* gaseous TiCl2(OtBu)⁻, anion of: (tert-butoxo)dichlorotitanium: ωB97M-V//ωB97X-D3(BJ) lowest-energy spin multiplicity 3
* gaseous TaCl2: ωB97M-V//PBE0-D3(BJ) (remark: a ground state's spin is unsure) spin multiplicity 2S+1 of the electronic ground state 4
* gaseous Ta(OH), name: hydroxotantalum: ωB97M-V//ωB97X-D3(BJ) lowest-energy spin multiplicity 3
* gaseous Pt(iPr-fmd)2, iPr-fmd: N,N'-diisopropylformamidinato: ωB97M-V//PBE0-D3(BJ) spin multiplicity 2S+1 of the electronic ground state 1
* gaseous VBr, name: vanadium monobromide: ωB97M-V//ωB97X-D3(BJ) lowest-energy spin multiplicity 5
* gaseous MoBr2(CO)2⁻, anion of: dibromodicarbonylmolybdenum: ωB97M-V//ωB97X-D3(BJ) lowest-energy spin multiplicity 2
* gaseous MoCp(OMe), name: (cyclopentadienyl)(methoxo)molybdenum: ωB97M-V//ωB97X-D3(BJ) lowest-energy spin multiplicity 3
* gaseous ZrOBr⁺, cation of: bromooxozirconium: ωB97M-V//ωB97X-D3(BJ) lowest-energy spin multiplicity 1
* gaseous MnMe(CO)3⁻, anion of: tricarbonyl(methyl)manganese: ωB97M-V//ωB97X-D3(BJ) lowest-energy spin multiplicity 2
* gaseous ReBr3: ωB97M-V//PBE0-D3(BJ) spin multiplicity 2S+1 of the electronic ground state 5
* gaseous Ni(OH)(acac)⁻, anion of: (acetylacetonato)(hydroxo)nickel: ωB97M-V//ωB97X-D3(BJ) lowest-energy spin multiplicity 2
* gaseous O: ωB97M-V//ωB97X-D3(BJ) 2S+1 (ground state) 3
* gaseous TiF(NMe2), name: (dimethylamido)fluorotitanium: ωB97M-V//ωB97X-D3(BJ) lowest-energy spin multiplicity 3
* gaseous Mo(cod)(CO)2⁻, anion of: dicarbonyl(1,5-cyclooctadiene)molybdenum: ωB97M-V//ωB97X-D3(BJ) lowest-energy spin multiplicity 2
* gaseous MnI, name: manganese monoiodide: ωB97M-V//ωB97X-D3(BJ) lowest-energy spin multiplicity 7
* gaseous GeH(OH), name: hydrido(hydroxo)germanium: ωB97M-V//ωB97X-D3(BJ) lowest-energy spin multiplicity 1
* gaseous Ni(iPr-dad)2, iPr-dad: 1,4-diisopropyl-1,4-diazabutadiene: ωB97M-V//PBE0-D3(BJ) (remark: spin-contaminated) ground-state 2S+1 1
* gaseous RhI: ωB97M-V//PBE0-D3(BJ) (remark: spin-orbit coupling is treated only roughly) spin multiplicity 2S+1 of the electronic ground state 3
* gaseous NBr2⁺, cation of: nitrogen dibromide: ωB97M-V//ωB97X-D3(BJ) lowest-energy spin multiplicity 1
* gaseous Bi(NH2)2⁺, cation of: diamidobismuth: ωB97M-V//ωB97X-D3(BJ) lowest-energy spin multiplicity 1
* gaseous Cr(OH)⁻, anion of: hydroxochromium: ωB97M-V//ωB97X-D3(BJ) lowest-energy spin multiplicity 5
* gaseous SeO2Br⁺, rearranged, cation of: bromodioxoselenium: ωB97M-V//ωB97X-D3(BJ) lowest-energy spin multiplicity 1
* gaseous BiPh2⁺, cation of: diphenylbismuth: ωB97M-V//ωB97X-D3(BJ) lowest-energy spin multiplicity 1
* gaseous SnClBr2⁺, cation of: dibromochlorotin: ωB97M-V//ωB97X-D3(BJ) lowest-energy spin multiplicity 1
* gaseous FeCl2(CO)2⁻, anion of: dicarbonyldichloroiron: ωB97M-V//ωB97X-D3(BJ) lowest-energy spin multiplicity 4
* gaseous B(OH2), name: aquaboron: ωB97M-V//ωB97X-D3(BJ) (remark: the neutral has a lower form) lowest-energy spin multiplicity 2
* gaseous Ru(SiH3)Cl3: ωB97M-V//ωB97X-D3(BJ) (remark: a species has a lower, rearranged form) 2S+1 (ground state) 3
* gaseous MoBr(CO), name: bromo(carbonyl)molybdenum: ωB97M-V//ωB97X-D3(BJ) lowest-energy spin multiplicity 6
* gaseous Hf(CH2)(CH3)Cp2: ωB97M-V//ωB97X-D3(BJ) 2S+1 (ground state) 2
* gaseous IrClBr⁻, anion of: bromochloroiridium: ωB97M-V//ωB97X-D3(BJ) lowest-energy spin multiplicity 3
* gaseous Ge(O)H⁻, anion of: hydridooxogermanium: ωB97M-V//ωB97X-D3(BJ) lowest-energy spin multiplicity 1
* gaseous WO2F⁻, anion of: fluorodioxotungsten: ωB97M-V//ωB97X-D3(BJ) lowest-energy spin multiplicity 1